We ran DFT-LDA on Cu3 Nb1 Ti2 (P3m1) and found that its formation energy is 0.14 eV/atom.